Calculated properties

Task: estimate the r²SCAN result for GaAlO3 (R-3).
Answer: shear modulus 127 GPa and Young's modulus 325 GPa

Task: estimate the r²SCAN+rVV10 result for Ba3Ge2Si2Te (Cm).
Answer: shear modulus 11 GPa and Young's modulus 30 GPa

Q: What does r²SCAN give for LaMg2PN4 (P3_121)?
A: The shear modulus is 83 GPa and the Young's modulus is 207 GPa.

Task: estimate the r²SCAN result for Heusler LiNi2Ge.
Answer: shear modulus 46 GPa and Young's modulus 124 GPa

Task: estimate the PBEsol result for CeNi2Cu3 (P6/mmm).
Answer: shear modulus 54 GPa and Young's modulus 143 GPa

Task: estimate the r²SCAN result for UNTe (P4/nmm).
Answer: shear modulus 28 GPa and Young's modulus 68 GPa

Q: What does PBEsol give for spinel GaV2O4 (Fd-3m)?
A: The shear modulus is 61 GPa and the Young's modulus is 166 GPa.

Task: estimate the r²SCAN result for InIrO4 (P2_1/c).
Answer: shear modulus 85 GPa and Young's modulus 224 GPa

Task: estimate the r²SCAN result for NaCa3GeSe3 (I-43m).
Answer: shear modulus 22 GPa and Young's modulus 55 GPa

Q: What does r²SCAN+rVV10 give for NaTh2Ga2Ge2N2 (R-3m)?
A: The shear modulus is 27 GPa and the Young's modulus is 72 GPa.

Task: estimate the r²SCAN result for LaMn3Ti4O12 (Im-3).
Answer: shear modulus 109 GPa and Young's modulus 279 GPa

Q: What does r²SCAN give for ScGaTe3 (Cmc2_1)?
A: The shear modulus is 12 GPa and the Young's modulus is 31 GPa.